intermetallic RuPt8 in I4/mmm; r²SCAN+SOC (remark: doubtful: it includes the strain energy of another functional's geometry); energy of formation 0.02 eV/atom
intermetallic SrCaSn in Pnma; r²SCAN; energy of formation -0.81 eV/atom
intermetallic RhNi2Al3 in P4/mmm; TM (remark: doubtful: it includes the strain energy of another functional's geometry); energy of formation -0.78 eV/atom
Y4SnTe4 in C2/m; DFT-LDA (remark: doubtful: it includes the strain energy of another functional's geometry); energy of formation -1.32 eV/atom
Cd3HgSSe3 in Amm2; HSE; energy of formation -0.62 eV/atom
intermetallic AuAg2 in Immm; PBEsol+D3 (remark: doubtful: it includes the strain energy of another functional's geometry); energy of formation -0.02 eV/atom
Sc6BiO12 in R-3; HSE (remark: doubtful: it includes the strain energy of another functional's geometry); energy of formation -2.99 eV/atom
intermetallic Sr3CaMgIn3 in R3m; mBEEF (remark: doubtful: it includes the strain energy of another functional's geometry); energy of formation -0.40 eV/atom
intermetallic BaIn2Ga in Amm2; r²SCAN; energy of formation -0.44 eV/atom
intermetallic Ti4Fe5Al in P4/mmm; r²SCAN; energy of formation -0.24 eV/atom
GaAl5In2Te2Se2S4 in Cm; DFT-LDA (remark: doubtful: it includes the strain energy of another functional's geometry); energy of formation -0.63 eV/atom
CaFeO2Cl in C2/m; GGA-PBEsol; energy of formation -2.00 eV/atom
half-Heusler GaLiSi; TM (remark: doubtful: it includes the strain energy of another functional's geometry); energy of formation -0.17 eV/atom
AlPS4 (aluminum thiophosphate) in C2/m; r²SCAN+D4 (remark: doubtful: it includes the strain energy of another functional's geometry); energy of formation -0.75 eV/atom
LaScNi2Ga2 in P-3m1; PET-OMat-S (machine-learned potential); energy of formation -0.61 eV/atom
Sc2HfNiCu2Al3 in Amm2; r²SCAN+rVV10; energy of formation -0.55 eV/atom
hafnium zirconium manganese silicide (HfZrMnSi2) in C2/m; WC (remark: doubtful: it includes the strain energy of another functional's geometry); energy of formation -0.82 eV/atom
rubidium platinum selenide (Rb2Pt3Se4) in Fmmm; HSE (remark: doubtful: it includes the strain energy of another functional's geometry); energy of formation -0.87 eV/atom
Ti4Mo4C3N5 in P3m1; HSE (remark: doubtful: it includes the strain energy of another functional's geometry); energy of formation -0.73 eV/atom
intermetallic Sr3Mg2Au3Sn in Amm2; HSE (remark: doubtful: it includes the strain energy of another functional's geometry); energy of formation -0.62 eV/atom
tantalum tin platinum sulfide (TaSnPtS6) in Cm, ultrathin sheet, 1 layer; r²SCAN+rVV10; energy of formation -0.65 eV/atom
intermetallic TiCo8 in I4/mmm; GGA-PBEsol; energy of formation -0.09 eV/atom
Sc3Hf3MnSe2 in P-62m; rVV10; energy of formation -0.63 eV/atom
In4GaPAs4 in Cm; r²SCAN+SOC; energy of formation -0.40 eV/atom
intermetallic MgYAu4Zn2 in R-3m; BEEF-vdW (remark: doubtful: it includes the strain energy of another functional's geometry); energy of formation -0.48 eV/atom
intermetallic La3In2Ga2 in C2/m; HSE (remark: doubtful: it includes the strain energy of another functional's geometry); energy of formation -0.68 eV/atom
AuAl in P4/nmm; GGA-PBEsol; energy of formation -0.41 eV/atom; vs experiment: AuAl (phase not stated): formation enthalpy -77.4 kJ/mol, or -0.401 eV/atom (assumed ordered)
SrGe2P2 in R-3m; rVV10; energy of formation -0.47 eV/atom
intermetallic BaPt in P6_3/mmc; GGA-PBEsol (remark: doubtful: it includes the strain energy of another functional's geometry); energy of formation -0.72 eV/atom
RbKAsOF5 in Imm2; HSE; energy of formation -2.43 eV/atom
intermetallic Sr2Pd4AuGa3 in P-4m2; GGA-PBEsol; energy of formation -0.66 eV/atom
Bi2Sb2Se3Te3 in P2/m, ultrathin sheet, 1 layer; PET-MAD-S 1.6 (machine-learned potential) (remark: doubtful: it includes the strain energy of another functional's geometry); energy of formation -0.24 eV/atom